Calculated properties

CdI2-type magnesium chloride, Ga dopant on a Mg site, substituted fraction x = 1/9 by PBE+D3(BJ) -> unit-cell edge length a 3.633 Å, unit cell dimension c 5.839 Å, avg. dopant–NN distance (6 neighbors) 2.592 Å, volume change per atom 1.145 %
PbCdS2 (space group Pmn21) by PBEsol -> unit-cell edge length a 3.874 Å, b-axis lattice constant 7.094 Å, unit cell dimension c 6.876 Å
monoclinic Ge1 In2 O7 Si1 (space group Cm), Al dopant on a Ge site, substituted fraction x = 1/4 by PBEsol -> unit-cell edge length a 6.513 Å, b-axis lattice constant 8.837 Å, unit cell dimension c 4.881 Å, avg. dopant–NN distance (4 neighbors) 1.780 Å, volume change per atom 0.279 %
cubic gallium arsenide by PBE -> unit-cell edge length a 5.767 Å [experimental value: a = 5.65 Å (unstrained)]
monoclinic ordered PdSi0.25Ge0.75 (space group P2_1/m), Au dopant on a Pd site (site 2 of 4), x_Au = 12.5% by PBEsol -> unit-cell edge length a 5.772 Å, b-axis lattice constant 3.531 Å, unit cell dimension c 12.41 Å, avg. dopant–NN distance (10 neighbors) 2.777 Å, volume change per atom 1.978 %
rhombohedral Ca1 La2 O6 Sn1 (space group R-3), Sb dopant on a Sn site, substituted fraction x = 1/4 by PBE -> unit-cell edge length a 6.027 Å, unit cell dimension c 14.46 Å, avg. dopant–NN distance (6 neighbors) 2.148 Å, volume change per atom 1.103 %
Sc2InAlN4 (space group R-3m) by PBEsol -> unit-cell edge length a 3.142 Å, unit cell dimension c 30.33 Å, density 5.529 g cm⁻³, average nearest-neighbour interatomic distance 2.188 Å, shortest interatomic distance 2.134 Å
cubic Au1 Na3 O1 (space group Pm-3m) by PBEsol -> unit-cell edge length a 4.548 Å, density 4.976 g cm⁻³, average nearest-neighbour interatomic distance 2.462 Å, average bond length from Au to its 12 closest atoms 3.216 Å
tetragonal ordered In1.5Ga0.5NAs (space group P-4m2), Sn dopant on an As site (site 2 of 3), x_Sn = 12.5% by PBEsol -> unit-cell edge length a 3.788 Å, unit cell dimension c 22.56 Å, avg. dopant–NN distance (4 neighbors) 2.584 Å, volume change per atom 1.813 %
trigonal Mo1 Nb1 Se3 Te1 (space group P3m1), Fe dopant on a Nb site, substituted fraction x = 1/4 by r²SCAN+rVV10 -> unit-cell edge length a 3.408 Å, unit cell dimension c 13.28 Å, avg. dopant–NN distance (6 neighbors) 2.543 Å, volume change per atom -1.706 %
trigonal Se4 Sn1 Ti1 (space group P3m1) by PBE+D3(BJ) -> unit-cell edge length a 3.677 Å, unit cell dimension c 12.05 Å
monoclinic ordered PbSn2Se1.5Te1.5 (space group P2/m), Bi dopant on a Sn site (site 2 of 2), substituted fraction x = 1/8 by r²SCAN (remark: doubtful: the cells may differ in a second way, such as a distortion that only some of them made, so their differences needn't come from the stated change) -> unit-cell edge length a 7.683 Å, b-axis lattice constant 4.464 Å, unit cell dimension c 10.80 Å, avg. dopant–NN distance (6 neighbors) 3.096 Å, volume change per atom 1.202 %
purple plague (AuAl2) by PBE -> unit-cell edge length a 6.062 Å, density 7.483 g cm⁻³, average nearest-neighbour interatomic distance 2.625 Å, average bond length from Al to its 4 closest atoms 2.625 Å [experimental value: a = 6.01 Å (fluorite type), density 7.71 g/cm³ (fcc, X-ray density from lattice constant)]
hexagonal bismuth tellurochloride (BiTeCl) (space group P6_3mc) by r²SCAN+D3(BJ) -> unit-cell edge length a 4.261 Å, unit cell dimension c 12.62 Å, density 6.229 g cm⁻³, average nearest-neighbour interatomic distance 2.986 Å, avg. interlayer spacing 6.308 Å [experimental value: a = 4.241 Å]
L11 PtCu by PBEsol -> unit-cell edge length a 2.696 Å, unit cell dimension c 12.78 Å [experimental value: a = 2.7, c = 12.9 Å (L1_1 (rhombohedral, ordered))]
trigonal Hf2 S1 Se5 Zr1 (space group P3m1), Sc dopant on a Hf site (site 1 of 2), substituted fraction x = 1/14 by PBE+D3(BJ) -> unit-cell edge length a 3.707 Å, unit cell dimension c 17.94 Å, avg. dopant–NN distance (6 neighbors) 2.685 Å, volume change per atom -0.679 %
In6Ga2PAs7 (space group Pm), Te substituting for As (site 2 of 7), 1 in 14 by r²SCAN -> unit-cell edge length a 5.994 Å, b-axis lattice constant 4.242 Å, unit cell dimension c 17.19 Å, avg. dopant–NN distance (4 neighbors) 2.888 Å, volume change per atom 2.570 %
cubic BaZrO3 (space group Pm-3m), N substituting for O, 16.7% N by PBEsol -> unit-cell edge length a 4.219 Å, avg. dopant–NN distance (2 neighbors) 2.174 Å, volume change per atom 2.006 %
YSc4InN6 (space group C2), O substituting for N (site 2 of 3), 1 in 18 by PBE -> unit-cell edge length a 5.638 Å, b-axis lattice constant 9.796 Å, unit cell dimension c 5.650 Å, avg. dopant–NN distance (6 neighbors) 2.363 Å, volume change per atom -0.183 %
tetragonal As2 Mg3 O2 Pb2 (space group I4/mmm) by PBEsol -> unit-cell edge length a 4.189 Å, unit cell dimension c 18.72 Å
orthorhombic ruthenium (Ru) (space group Cmcm) by PBE -> unit-cell edge length a 2.720 Å, b-axis lattice constant 4.713 Å, unit cell dimension c 4.293 Å, density 12.20 g cm⁻³, average nearest-neighbour interatomic distance 2.658 Å, average bond length from Ru to its 12 closest atoms 2.690 Å [experimental value: Ru (hcp, P63/mmc): density 12.2 g/cm³ (293 K)]
orthorhombic Al2 Pb1 S4 (space group Cccm), Zn dopant on an Al site, substituted fraction x = 1/8 by PBEsol -> unit-cell edge length a 5.942 Å, b-axis lattice constant 10.22 Å, unit cell dimension c 10.24 Å, avg. dopant–NN distance (4 neighbors) 2.339 Å, volume change per atom -1.362 %
tetragonal Sc1 Sn2 (space group I4_1/amd), Hf dopant on a Sc site, x_Hf = 25% by PBE -> unit-cell edge length a 4.249 Å, unit cell dimension c 31.42 Å, avg. dopant–NN distance (12 neighbors) 3.257 Å, volume change per atom -0.699 %
Cs2ZrI6 (space group Fm-3m) by PBEsol -> unit-cell edge length a 11.54 Å [experimental value: a = 11.613 Å (K2PtCl6 type)]